Simulation summary

crystal & case & functional & remark & nuclear quadrupole coupling constant C_Q of ¹⁷O [MHz] \\
\hline
low-density a-InGaZnO₄ model with ρ = 5.53 g·cm⁻³ & O atom (bonded to 1 In, 1 Ga and 1 Zn; 3.95 Å from the defect) at an O vacancy holding one H (charge -1; as H on metal; the missing O was bonded to 3 In and 1 Ga; nearest metals Zn at 1.4 Å, In at 1.8 Å, In at 2.3 Å, Ga at 3.0 Å and Ga at 3.5 Å) & HSE06 on r2SCAN geometries & such values missed their lab check; a learned potential made the glass; metals trap two of the electrons, and in HSE06 such forms are almost never as stable as charge +1; includes a lasting rearrangement of the glass & 4.85 \\